Calculated properties

HSE06 predicts that HfTe (space group P63mc) (remark: doubtful: the k-mesh, or the interpolation on it, may be too coarse) has a mean density of states in a window of roughly ±0.2 eV centred on E_F of 0.352 states/eV per atom and an average Fermi velocity of 2.227 10⁵ m/s.
r²SCAN predicts that Sr3Se2Te (space group P-3m1) has an elastic stiffness c13 of 27.50 GPa, an elastic stiffness c33 of 68.38 GPa, an elastic stiffness c44 of 34.07 GPa, a Poisson's ratio (Hill) of 0.230, a v_L (polycrystal) of 4.102 km/s and an aggregate shear-wave velocity V_S of 2.429 km/s.
SOGGA gives As3AlN3P (space group P3m1) an atomic volume of 16 Å^3/atom.
GGA-PBEsol predicts that Ti2Rh4Ni2B (space group No. 139) has a bulk elastic modulus of 242 GPa.
HSE06 predicts that SnSi3O8 (space group No. 47) (in the GeSi3O8 lattice) has a calculated minimum vertical band gap of 6.442 eV.
TPSS gives δ′-niobium nitride (space group No. 194) (uniaxially strained by -0.75% along [1-100]) a mean density of states in a window of roughly ±0.2 eV centred on E_F of 0.199 states/eV per atom and an average Fermi velocity of 4.370 10⁵ m/s.
PBE0 predicts that Ba2MnTeO6 (space group No. 225) (+1.5% biaxial strain parallel to (001), zero out-of-plane strain) (remark: not the ground state; without LO-TO splitting) has a highest phonon wavenumber at q = 0 (without LO–TO splitting) of 699 cm⁻¹.
GGA-PBEsol predicts that TiTa2WN4 (space group No. 156) has a mean density of states in a window of roughly ±0.2 eV centred on E_F of 0.264 states/eV per atom, a modulus of rigidity (Hill average) of 239.6 GPa, an isotropic Young's modulus in the Voigt–Reuss–Hill (VRH) scheme of 584.7 GPa, an elastic stiffness c11 of 657.7 GPa, an elastic stiffness c12 of 206.2 GPa and an elastic stiffness c13 of 152.9 GPa.
LDA gives pyrite-type SiN2 (remark: without LO-TO splitting) a highest phonon wavenumber at q = 0 (without LO–TO splitting) of 1053 cm⁻¹.
revTPSS gives MnCo2Pb (space group No. 225) a calculated band-gap energy of 0.0 eV.
PET-OMat-S (machine-learned potential) gives InGa3P2Bi2 (space group Pm) an atomic volume of 28 Å^3/atom.
LDA gives P2S (space group No. 12) (remark: doubtful: it relaxed to a cell whose proportions differ from the given one's by over 8%) a calculated band-gap energy of 0.0 eV.